compound  system  functional  nearest-neighbor distance from adsorbate Ru to surface Ru [Å]  smallest bond length between N of the adsorbate and Ru of the surface [Å]  d_Ru–N of the adsorbed species [Å]  maximum C-N bond length within the adsorbate [Å]  length of the C–C bond in the adsorbed state [Å]
Ru(Me-amd) adsorbed on Ru(0001)  Me-amd: N,N'-dimethylacetamidinate  rev-vdW-DF2  2.33  2.12  2.10  1.48  1.51